First-principles data

monoclinic HfO2 (space group P21/c), Mg on Hf's site next to Ta on Hf's site, charge -2, spin 1/2, about C1 symmetry, nucleus: O with 1 Ta at 1.98 Å, 1 Hf at 2.00 Å and 1 Mg at 2.04 Å, 1.98 Å from the atom with the most spin
functional: HSE
¹⁷O Fermi contact term: 2.76 MHz
uniaxial hyperfine constant b of the oxygen-17 nucleus (A∥ = a + 2b): -1.83 MHz
electric quadrupole interaction constant eQV_zz/h of O-17: 1.22 MHz
η: 0.86
spin density integrated over the atom's Voronoi cell: 0.012 electrons
net p-electron spin within the atom's projector augmented-wave sphere: -0.006 electrons

theta-Al2O3 (space group C2/m), Ga on Al's site next to a vacancy of Al, charge -2, spin 1/2, on the Al site with 4 O at a mean 1.77 Å and the Al site with 4 O at a mean 1.77 Å, about C1 symmetry, nucleus: O with 2 Al at 1.89 to 1.90 Å, with the most spin
functional: HSE
¹⁷O Fermi contact term: -47.8 MHz
uniaxial hyperfine constant b of the oxygen-17 nucleus (A∥ = a + 2b): -133 MHz
electric quadrupole interaction constant eQV_zz/h of O-17: -15.5 MHz
η: 0.24
spin density integrated over the atom's Voronoi cell: 0.901 electrons
s-orbital spin population in the atom's PAW sphere: 0.013 electrons